Calculated properties

formula & space group & theory & remark & energy of mixing from HfO2 and ZrO2 in the Pbca structure [meV/atom] \\
\hline
ordered Hf$_{0.5}$Zr$_{0.5}$O$_2$ & P2$_1$2$_1$2$_1$, orthorhombic & LAK & doubtful: it includes the strain energy of another functional's geometry & 1.297 \\